Simulation summary

orthorhombic GaO (gallium(II) oxide) [Pbca], (001)-oriented surface by r2SCAN -> specific surface energy 1.08 J/m²
hexagonal TaC (tantalum(IV) carbide) [P6_3/mmc] by r²SCAN+rVV10 -> median-to-maximum ratio of the plasma frequencies along the three principal axes 0.97, planar-surface α_s 36 %, daylight transmittance at a film thickness of 10 nm 35 %, plasmonic FOM (−Re ε/Im ε) at 633 nm 0.58, reflectance at 633 nm 62 %, difference in reflectivity between polarization directions at a wavelength of 633 nm 10 points
tetragonal Mn3FeCo4 [P4/mmm] by r2SCAN -> modulus of rigidity (G) 117 GPa, tensile modulus 295 GPa
orthorhombic Ba3SnTe [Pnma] by r2SCAN -> mean atomic volume 50.0 Å^3/atom
Sc2ZrN3 [I4/mmm] by r2SCAN -> net magnetic moment μ 0.00 μB per atom
tetragonal Na2MgSiS4 [I-42m] by r²SCAN+rVV10 -> net magnetic moment μ 0.00 μB per atom
monoclinic Ti2Sb2O7 [P2_1] by r²SCAN+U -> computed band gap 2.65 eV
monoclinic Cu2Hg3Ga2S2Cl6 [C2/c] by HSEsol -> formation enthalpy -0.78 eV atom⁻¹